Nb₃BaO₆ [P6₃22] | r2SCAN (remark: with most of the surface rearranged) | average surface energy of the equilibrium crystal shape: 1.15 J m-2 | flatness of the Wulff construction: 1.27 | elongation ratio of the Wulff shape: 1 | sphericity of the equilibrium crystal shape: 0.92 | energy of formation for a particle 5 nanometres in size: -2.720 eV/atom
Pt₄ErLa [F4̄3m], face: (1 0 0) | PBEsol | average surface energy of the equilibrium crystal shape: 1.62 J m-2 | flatness of the Wulff construction: 1 | elongation ratio of the Wulff shape: 1 | sphericity of the equilibrium crystal shape: 0.98 | energy of formation for a particle 5 nanometres in size: -0.852 eV/atom | area fraction of {100} facets in the Wulff shape: 19 %
Co₂Ni₇BaO₁₈ [C2/m] | r2SCAN+U+rVV10 | average surface energy of the equilibrium crystal shape: 0.72 J m-2 | Wulff area fraction of the main facet family: 43 % | flatness of the Wulff construction: 3.53 | elongation ratio of the Wulff shape: 1.06 | energy of formation for a particle 5 nanometres in size: -0.874 eV/atom
Hf₅Lu₇K₆CsO₂₄ [C2/m] | r2SCAN | average surface energy of the equilibrium crystal shape: 0.35 J m-2 | Wulff area fraction of the main facet family: 72 % | flatness of the Wulff construction: 4.98 | elongation ratio of the Wulff shape: 1.18 | sphericity of the equilibrium crystal shape: 0.57 | energy of formation for a particle 5 nanometres in size: -3.174 eV/atom
Cu5Ga3Te6I2 [I-43m] | r2SCAN+rVV10 | average surface energy of the equilibrium crystal shape: 0.50 J m-2 | flatness of the Wulff construction: 1 | elongation ratio of the Wulff shape: 1 | sphericity of the equilibrium crystal shape: 0.93 | energy of formation for a particle 5 nanometres in size: -0.178 eV/atom
Ba₄NaB₃N₆ [Im3̄m] | PBEsol | average surface energy of the equilibrium crystal shape: 0.70 J m-2 | Wulff area fraction of the main facet family: 91 % | flatness of the Wulff construction: 1 | elongation ratio of the Wulff shape: 1 | sphericity of the equilibrium crystal shape: 0.96 | energy of formation for a particle 5 nanometres in size: -0.946 eV/atom
Ga₄In₆TlKO₁₆ [P2/m] | r2SCAN | average surface energy of the equilibrium crystal shape: 0.37 J m-2 | Wulff area fraction of the main facet family: 77 % | flatness of the Wulff construction: 5.75 | elongation ratio of the Wulff shape: 1.17 | sphericity of the equilibrium crystal shape: 0.54 | energy of formation for a particle 5 nanometres in size: -1.773 eV/atom
V₁₆N₁₇ [P6̄m2] | r2SCAN | average surface energy of the equilibrium crystal shape: 1.31 J m-2 | Wulff area fraction of the main facet family: 71 % | flatness of the Wulff construction: 4.44 | elongation ratio of the Wulff shape: 1 | sphericity of the equilibrium crystal shape: 0.63 | energy of formation for a particle 5 nanometres in size: -1.122 eV/atom
Mn₁₃Na₂Ge₃ [I4/mmm] | r2SCAN | average surface energy of the equilibrium crystal shape: 0.57 J m-2 | Wulff area fraction of the main facet family: 68 % | flatness of the Wulff construction: 4.22 | elongation ratio of the Wulff shape: 1 | sphericity of the equilibrium crystal shape: 0.67 | energy of formation for a particle 5 nanometres in size: 0.024 eV/atom
ZrCl₄ [P2₁2₁2] | r2SCAN+rVV10 (remark: with most of the surface rearranged) | average surface energy of the equilibrium crystal shape: 0.12 J m-2 | Wulff area fraction of the main facet family: 37 % | flatness of the Wulff construction: 1.01 | elongation ratio of the Wulff shape: 1.34 | sphericity of the equilibrium crystal shape: 0.85 | energy of formation for a particle 5 nanometres in size: -2.101 eV/atom
Hf₄In₂C₃Bi₂ [P3̄m1] | r2SCAN+rVV10 | average surface energy of the equilibrium crystal shape: 0.55 J m-2 | Wulff area fraction of the main facet family: 70 % | flatness of the Wulff construction: 4.66 | elongation ratio of the Wulff shape: 1 | sphericity of the equilibrium crystal shape: 0.61 | energy of formation for a particle 5 nanometres in size: -0.562 eV/atom
Y₇PbN₇ [P4/mmm] | r2SCAN | average surface energy of the equilibrium crystal shape: 0.56 J m-2 | Wulff area fraction of the main facet family: 64 % | flatness of the Wulff construction: 3.74 | elongation ratio of the Wulff shape: 1 | sphericity of the equilibrium crystal shape: 0.66 | energy of formation for a particle 5 nanometres in size: -1.658 eV/atom
DyAsTe [P4/nmm], face: (0 0 1) | r2SCAN | average surface energy of the equilibrium crystal shape: 0.39 J m-2 | Wulff area fraction of the main facet family: 50 % | flatness of the Wulff construction: 2.45 | elongation ratio of the Wulff shape: 1 | sphericity of the equilibrium crystal shape: 0.78 | energy of formation for a particle 5 nanometres in size: -1.226 eV/atom
monoclinic Dy₂O₃ | LDA | average surface energy of the equilibrium crystal shape: 1.23 J m-2 | Wulff area fraction of the main facet family: 25 % | flatness of the Wulff construction: 1.22 | elongation ratio of the Wulff shape: 1.03 | sphericity of the equilibrium crystal shape: 0.89 | energy of formation for a particle 5 nanometres in size: -3.784 eV/atom
ZrSiSe [P4/nmm] | r2SCAN | average surface energy of the equilibrium crystal shape: 0.38 J m-2 | Wulff area fraction of the main facet family: 81 % | flatness of the Wulff construction: 8.76 | elongation ratio of the Wulff shape: 1 | sphericity of the equilibrium crystal shape: 0.48
Ti₃Pb₂O₈ [Pbam] | r2SCAN | average surface energy of the equilibrium crystal shape: 0.45 J m-2 | Wulff area fraction of the main facet family: 39 % | flatness of the Wulff construction: 1.28 | elongation ratio of the Wulff shape: 1.45 | sphericity of the equilibrium crystal shape: 0.89 | energy of formation for a particle 5 nanometres in size: -2.597 eV/atom